First-principles data

Calculations on ordered Zn0.75Cd0.25S0.5Se0.25Te0.25 [Cm] (+1% biaxial strain in the (001) plane) with Stillinger-Weber (force field) yield a volume of 24.2 Å³/atom.